DFT results

We ran transition-state theory on PBE0-D3(BJ) on the gas-phase reaction Ge(iPr)4 → GeH(iPr)3 + propene (remark: not checked against measurements) and found that its log10 of the high-pressure-limit rate constant in s⁻¹ at 200 °C is -26.9, its log10 of the high-pressure-limit rate constant in s⁻¹ at 300 °C is -19.6 and its log10 of the high-pressure-limit rate constant in s⁻¹ at 400 °C is -14.5.